Compound	Space group	Case	Method	Remark	Result
RhPd$_{7}$	Fm-3m	manganese-for-rhodium substitution (MnRh), 1 in 4	HSEsol	-	DOS near E$_{F}$ (about ±0.4 eV) 0.583 states/eV per atom; electron spin polarization in an energy window around E$_{F}$ -72.27 %; total magnetization of the cell 12.22 Bohr magnetons; maximum site-projected spin moment 4.508 Bohr magnetons
B3 LiCl	-	neutral lithium vacancy (VLi), 54-atom cell	hybrid DFT (HSE06)	-	total magnetization of the cell 1 Bohr magnetons
CsYMnBr$_{6}$	P312	(11-20) surface, 14.0 Å film	r2SCAN+rVV10	-	maximum site-projected spin moment 4.604 Bohr magnetons
AlNbO$_{4}$	P2	-	DSH	-	calculated largest gap near E$_{F}$ 7.094 eV; calculated E$_{gap}$ (HOMO-LUMO) 7.094 eV
Ca$_{6}$NiAs$_{2}$	P-62m	neutral arsenic vacancy (VAs), 27-atom cell	r2SCAN+rVV10	-	DOS near E$_{F}$ (about ±0.4 eV) 0.468 states/eV per atom
TiCoSi$_{4}$	R-3m	(11-20) surface, 5.4 Å film	DFT (LDA)	-	DOS near E$_{F}$ (about ±0.2 eV) 0.607 states/eV per atom
BaYMnS₄	P2₁/m, #11	neutral Y antisite on the Mn site, vs. pure elements, 28 atoms/cell	DFT (r2SCAN)	-	E$_{form}$ -2.1 eV
Fe$_{2}$Ir	C2/m	(100) surface, 16.7 Å film	hybrid DFT (HSE06)	-	DOS near E$_{F}$ (about ±0.2 eV) 0.360 states/eV per atom; electron spin polarization in an energy window around E$_{F}$ -26.45 %; maximum site-projected spin moment 3.347 Bohr magnetons
Ti$_{3}$Pt$_{5}$	P4/mmm	(110) surface, 4.7 Å film	DFT-PBEsol	-	surface energy 1.7 J m⁻²
eta-AuSn4	Ccce	(010) surface, 5.9 Å film	CHGNet 0.3.0 (machine-learned potential)	-	surface energy 0.2 J m⁻²
CsKCdPb	Ama2	arsenic-for-lead substitution (AsPb), 1 in 8	DFT (r2SCAN)	-	calculated largest gap near E$_{F}$ 0.396 eV; calculated E$_{gap}$ (HOMO-LUMO) 0.000 eV
Hf$_{2}$V$_{3}$Fe	R-3m	neutral hafnium vacancy (Vac$_{Hf}$), 24-atom cell	hybrid DFT (HSE06)	-	DOS near E$_{F}$ (about ±0.4 eV) 0.756 states/eV per atom
CdHg$_{5}$Te$_{6}$	P31m	-	DFT-PBEsol	-	G$_{VRH}$ 13.56 GPa; VRH-averaged elastic modulus E 36.69 GPa; highest Gamma-point phonon wavenumber of the calculated cell 147.9 cm⁻¹; alloy formation enthalpy from the P63mc parent compounds CdTe and HgTe 2.055 meV atom⁻¹; Voigt-Reuss-Hill Poisson ratio ν$_{VRH}$ 0.352; isotropic aggregate V$_{P}$ 2.812 km/s
FePd2Cu	P4/mmm	(110) surface, 7.7 Å film	DFT (LDA)	-	calculated VBM–CBM gap 0.0 eV
Hf$_{4}$PdCu	P4/mmm	-	HSEsol	-	calculated VBM–CBM gap 0.0 eV
ErSeI	Pmmn	two-dimensional crystal, 1 layer	rVV10	not the ground state; doubtful: the cells may be in different spin or electronic states, so their differences needn't come from the stated change	electron affinity 6.1 eV